DFT results

With PBEsol, we obtain for YCo2BGe (No. 107) a resistivity times mean free path, ρλ (in the basal plane) of 18.21 10⁻¹⁶ Ω m², a resistivity times mean free path, ρλ (along c) of 6.728 10⁻¹⁶ Ω m², a Poisson's ratio (Hill average) of 0.222, a longitudinal speed of sound in a polycrystal of 6.126 km/s, a transverse speed of sound in a polycrystal of 3.662 km/s and an elastic Debye temperature of 512.2 K.
Calculations on BaZn2GeSi (No. 107) with PBEsol yield a resistivity times mean free path, ρλ (in the basal plane) of 25.24 10⁻¹⁶ Ω m², a resistivity times mean free path, ρλ (along c) of 37.94 10⁻¹⁶ Ω m², a Poisson's ratio (Hill average) of 0.219, a longitudinal speed of sound in a polycrystal of 4.599 km/s, a transverse speed of sound in a polycrystal of 2.760 km/s and an elastic Debye temperature of 333.3 K.